Computed values

| Formula | Space group | System | Method | Calculated band gap [eV] |
|---|---|---|---|---|
| Ga3AlPBi3 | Pmm2 | - | TASK | 0.00 |
| orthorhombic AlCuSTe | Pmm2 | - | HSE06 hybrid DFT | 1.16 |
| orthorhombic FeWV6 | Amm2 | +1% biaxial strain parallel to (001), zero out-of-plane strain | HSE06 hybrid DFT | 0.00 |
| cubic AlAu2Y | Fm-3m | - | HSE06 hybrid DFT | 0.00 |